DFT results

Calculations on In₃AlGa₂S₃Se₃ (Cm, No. 8) with PET-OMat-S+D3(BJ) (machine-learned potential) yield a G_Hill of 18.45 GPa, a VRH Young's modulus of 46.02 GPa, a Γ-point frequency of the computational cell's topmost phonon branch of 362.9 1/cm and a ΔH_mix relative to InGaSSe (P3m1) and InAlSSe (P3m1) of -2.852 meV atom⁻¹. Calculations on Y₄P₂Se₂S (P-42m, No. 111) with GGA-PBE yield a G_Hill of 7.49 GPa, a VRH Young's modulus of 21.24 GPa, a Γ-point frequency of the computational cell's topmost phonon branch of 345.0 1/cm, a ΔH_mix relative to Y₄P₂Se₃ (P-43m) and Y₄P₂S₃ (P-43m) of -2.228 meV atom⁻¹, a Poisson's ratio (Voigt–Reuss–Hill average) of 0.418 and a longitudinal sound velocity vl (polycrystalline) of 3.840 km s⁻¹. Calculations on TaNbN₂ (Pm, No. 6) with MACE-MPA-0 (machine-learned potential) yield a G_Hill of 98.38 GPa, a VRH Young's modulus of 269.6 GPa, a Poisson's ratio (Voigt–Reuss–Hill average) of 0.370, a longitudinal sound velocity vl (polycrystalline) of 6.586 km s⁻¹, an aggregate shear-wave velocity VS of 2.988 km s⁻¹ and a Debye temperature (elastic) of 446.0 K. With PET-MAD-S 1.6 (machine-learned potential), we obtain for In₂Ga₃N₅ (C2, No. 5) a G_Hill of 82.87 GPa, a VRH Young's modulus of 213.2 GPa, a Γ-point frequency of the computational cell's topmost phonon branch of 650.1 1/cm, a Poisson's ratio (Voigt–Reuss–Hill average) of 0.286, a Vickers hardness (empirical model) of 12.51 GPa and a longitudinal sound velocity vl (polycrystalline) of 6.505 km s⁻¹. Calculations on Cd₆ZnHgSe₈ (P1, No. 1) with PET-OMat-S (machine-learned potential) yield a G_Hill of 16.14 GPa, a VRH Young's modulus of 43.29 GPa, a Γ-point frequency of the computational cell's topmost phonon branch of 188.8 1/cm, a ΔH_mix relative to Cd₃ZnSe₄ (Pc) and Cd₃HgSe₄ (Pc) of -0.355 meV atom⁻¹, a Poisson's ratio (Voigt–Reuss–Hill average) of 0.341 and a longitudinal sound velocity vl (polycrystalline) of 3.461 km s⁻¹. Calculations on IrCuGe2 (Pnnm) with PET-MAD-S 1.6 (machine-learned potential) yield a G_Hill of 70.76 GPa and a VRH Young's modulus of 183.3 GPa. Calculations on Sn₅Si₃ (P-43m, No. 215) with SevenNet-l3i5 (machine-learned potential) yield a G_Hill of 20.53 GPa, a VRH Young's modulus of 53.77 GPa, a Γ-point frequency of the computational cell's topmost phonon branch of 303.4 1/cm and a mixing energy relative to Si and Sn in the Fd-3m structure of 141.2 meV atom⁻¹. Calculations on GaScAl₂N₄ (Pm, No. 6) with PET-OMat-S (machine-learned potential) yield a G_Hill of 85.21 GPa, a VRH Young's modulus of 218.5 GPa and a Γ-point frequency of the computational cell's topmost phonon branch of 737.4 1/cm. Calculations on Sn₅SeTe₄ (R-3m, No. 166) with PET-OMat-S (machine-learned potential) yield a G_Hill of 20.40 GPa, a VRH Young's modulus of 52.41 GPa, an elastic constant C11 of 67.15 GPa, an elastic constant C12 of 21.30 GPa, an elastic constant C13 of 33.72 GPa and an elastic constant C33 of 52.81 GPa. With SevenNet-0 (machine-learned potential), we obtain for GeSi₃C₃Sn (R3m, No. 160) a G_Hill of 57.13 GPa, a VRH Young's modulus of 149.6 GPa, an elastic constant C11 of 216.5 GPa, an elastic constant C12 of 88.26 GPa, an elastic constant C13 of 82.68 GPa and an elastic constant C33 of 236.7 GPa. With PET-MAD-S 1.6 (machine-learned potential), we obtain for In₂Al₅AsSb₄P₂ (Cm, No. 8) a G_Hill of 30.49 GPa, a VRH Young's modulus of 77.62 GPa, a Γ-point frequency of the computational cell's topmost phonon branch of 397.8 1/cm, a ΔH_mix relative to In₂Al₅AsSb₆ (P1) and In₂Al₅AsP₆ (P1) of 42.83 meV atom⁻¹, a Poisson's ratio (Voigt–Reuss–Hill average) of 0.273 and a Vickers hardness (empirical model) of 4.605 GPa. With PET-OMat-S (machine-learned potential), we obtain for HfWN₂ (P-6m2, No. 187) a G_Hill of 190.1 GPa, a VRH Young's modulus of 472.7 GPa, an elastic constant C11 of 561.0 GPa, an elastic constant C12 of 146.6 GPa, an elastic constant C13 of 185.6 GPa and an elastic constant C33 of 608.5 GPa.